Formula & System & Method & Remark & Result \\
\hline
interstitial carbon near the 4H-SiC(11$\bar{2}$0)/SiO$_{2}$ interface & in amorphous SiO$_{2}$, 2.5 Å from interface 2, coordinated by 2 O and 1 Si in charge state +2 and by 2 O and 1 Si in charge state -2 & HISS & one site in one model; includes a wider rearrangement of the stack; the defect moves or rebonds away from this site; the same calculation in HSE06 missed its lab check & (+1/0) charge transition level above the VBM of 4H-SiC 1.28 eV \\
Al$_{2}$O$_{3}$ film on the As-terminated In$_{0.5}$Ga$_{0.5}$As(001) substrate & Al atom (bonded to 2 O at 1.70 to 1.85 Å and 2 As at 2.43 to 2.52 Å; 2.1 Å from the defect's centre; 0.9 Å into the amorphous Al2O3 from the interface) at an O vacancy (charge 0; 1.0 Å into the amorphous Al2O3 from the interface) in a stack & PBEsol ΔSCF on HSE06 geometries & atoms' shifts narrowly missed their lab check; one small model of the interface; the alloy is an ordered stand-in; includes a wider rearrangement of the stack; the frozen core made Al's shifts 12% off in test molecules & core-level shift (CLS) of Al 2p from its mean binding energy inside the pristine (defect-free) amorphous Al$_{2}$O$_{3}$ -1.53 eV; Al 2p initial-state shift with respect to the average binding energy in the interior of the amorphous Al$_{2}$O$_{3}$ without the defect -0.49 eV; total minus initial-state Al 2p BE shift, both measured from the mean line inside the amorphous Al$_{2}$O$_{3}$ with the defect absent -1.04 eV \\
(0001) face of beta-Si$_{3}$N$_{4}$ carrying 6.0 NH$_{2}$ and 6.0 NH groups per square nanometer & etch step (*N)2(*NH)SiCl + HF(g) + H2O(g) → (*N)2SiClF···*NH2 + H2O(g) (HF adding across the Si-N back bond (to *NH), with H2O as the proton's relay), simulation cell of 1.50 nm² & rev-vdW-DF2//r²SCAN+rVV10 & r2SCAN+rVV10 missed its lab check on barriers & activation energy E$_{a}$ with respect to the adsorbed reactant state 1.61 eV; transition-state energy minus the sum of the isolated reactant energies 0.28 eV; energy barrier for the reverse reaction, starting from an intermediate 0.97 eV \\
clean Al(111) & ordered monolayer of the carboxylic acid C7H5F9O2 (R-COOH → RCOO* + ½ H2, R = 1H,1H,2H,2H-perfluorohexyl), 2.42 molecules/nm², 1 per cell & BEEF-vdW on rev-vdW-DF2 geometries & this kind of calculation missed its lab check; such changes were mostly too negative; a thicker slab binds a little more weakly & coating-induced work function change -0.70 eV \\
amorphous In-Ga-Zn-O (In:Ga:Zn = 2:1:2) & Ga atom (bonded to 4 O; 3.25 Å from the defect) at an O vacancy (charge +2; the missing O was bonded to 1 In, 1 Ga and 1 Zn; nearest metals Ga at 1.9 Å, Zn at 2.0 Å, In at 2.6 Å, Ga at 3.3 Å and Ga at 3.3 Å) & r2SCAN & not checked against measurements; a learned potential made the glass; includes a lasting rearrangement of the glass; without the cell's charged background, about 0.2 eV higher per unit of positive charge; with the core hole its sign may differ & Ga 1s XPS binding energy shift (initial-state approximation) referenced to the mean of all Ga sites in the defect-free film 0.30 eV; ΔE$_{B}$(Ga 1s, initial state) with respect to the same site in the defect-free cell -0.02 eV \\
aqueous conversion of [CuBr2(H2O)3] (square pyramidal, doublet) to [CuBr2(H2O)4] (octahedral, doublet) & mass-balanced with liquid-phase water & ωB97M-V/SMD//B3LYP-D4 with no outer waters & not checked against measurements & standard Gibbs energy change at 25 °C 10.7 kJ mol⁻¹ \\
gas-phase ion-pair formation e⁻ + GaMe3(thf) → GaMe3⁻ + THF⁺ + e⁻ & thf: tetrahydrofuran & ωB97M-V//ωB97X-D3(BJ) & not checked against measurements & thermochemical threshold E$_{th}$(0 K) 10.05 eV \\
SiO$_{2}$ on polar-face GaN & Si atom (bonded to 2 O at 1.64 to 1.67 Å, 1 N at 1.79 Å and 1 Ga at 2.48 Å; 1.4 Å from the defect's centre; 1.1 Å into the amorphous SiO2 from the interface at the N face (000-1) of GaN) at an O vacancy (charge 0; 1.7 Å into the amorphous SiO2 from the interface at the N face (000-1) of GaN) in a stack & HSE06 & one small model of the interface & ground-state intrinsic atomic orbital charge q$_{IAO}$ of Si 1.27 e \\
forward step Co(CH$_{3}$NC(CH$_{3}$)NCH$_{2}$)* → Co* + CH$_{3}$NC(CH$_{3}$)NCH$_{2}$* on the mixed Co/Si-terminated CoSi$_{2}$(110) surface & - & rev-vdW-DF2 & this method puts whole depositions too far uphill & energy of reaction with all species adsorbed separately -0.69 eV \\
cubic diamond (C) & Mg–N defect pair (Mg$_{C}$–N$_{C}$), charge 0, spin 1/2, about Cs symmetry, nucleus: C with 3 C at 1.48 to 1.49 Å and 1 Mg at 1.87 Å, with the most spin & r²SCAN on HSE06 geometries & - & ∫(ρ↑ − ρ↓) dV over the atom's Voronoi cell 0.436 electrons \\
fluorinated monoclinic HfO2(-111), with 18.3 F per nm² & top Hf atom (originally bonded to 6 F; already out on the surface, 6.3 Å from its lattice site) carrying 3 NH2 (the surface has 3 F fewer), in a rebuilt form of the surface, 1.31 nm² cell & r²SCAN+rVV10 & the surface has many rebuilt forms, and lower ones may exist; the surface is metastable, as it has a lower form & Bader charge of the Hf atom 2.70 e; total Bader charge of the ligands -1.67 e; Δz(Hf), outward positive -0.69 Å; shortest bond length between the Hf atom and the surface 2.21 Å; CN of Hf to the surface (remaining bonds, excluding ligands) 1 \\
Si-terminated hexagonal MoSi$_{2}$(10$\bar{1}$1) with adsorbed MoBr$_{3}$ & - & RPBE//rev-vdW-DF2 & the same calculation in rev-vdW-DF2 missed its lab check on binding energies; the surface itself rearranges; some starts fell apart, so it may be short-lived & harmonic-oscillator adsorption free energy at 10 Pa, 200 °C -0.81 eV; harmonic-oscillator adsorption free energy at 10 Pa, 300 °C -0.51 eV; harmonic-oscillator adsorption free energy at 10 Pa, 400 °C -0.21 eV \\
ruthenium-doped 2H-WS$_{2}$ (P63/mmc) at a doping level of 7.7×10²⁰ atoms/cm³ (4.17% W-site substitution) & bulk layered, fixed cell of the undoped crystal (r2SCAN+rVV10), periodic neutral dopants, C2v site, SOC excluded & r²SCAN on r²SCAN+rVV10 geometries & not checked against measurements; another form is close in energy, and other methods may prefer it & CBM shift upon doping, with host-core alignment 0.012 eV; spectral weight retained by the conduction band edge 78 %; Ru-projected weight of the conduction-band edge 2.9 % \\
α-cristobalite SiO2(101) with 4.9 single silanols per nm² & band of the symmetric C-H stretch of CH3 bonded to Si (3 modes per cell) at the reacting site after the step Hf-O-H* + SiMe3(NMe2) → Hf-O-SiMe3* + HNMe2 (earlier: HfCl4 binds at O-H and loses Cl as HCl, then H2O replaces the grafted group's Cl with OH, releasing HCl (three times)), 1.6 nm² cell & rev-vdW-DF2 & another conformer than in r2SCAN+rVV10; the product may have lower forms & mean bond distance of the stretching bonds 1.103 Å \\
bromellite (BeO) & B–vacancy defect pair (B$_{Be}$–Vac$_{O}$), charge +1, atom: B with 3 O at 1.53 Å, part of the defect & HSE06 ΔSCF on r²SCAN geometries & such values missed their lab check, which had only other elements & ΔE$_{B}$(B 1s) relative to B_Be (q = +1) -1.87 eV \\
electron ionization of gaseous ZrCl$_{4}$(PH$_{3}$) with neutral loss of ZrCl$_{4}$ to leave PH$_{3}$⁺ and 2 free electrons & - & CCSD(T)//ωB97X-D3(BJ) & not checked against measurements & thermochemical threshold E$_{th}$(0 K) 10.21 eV \\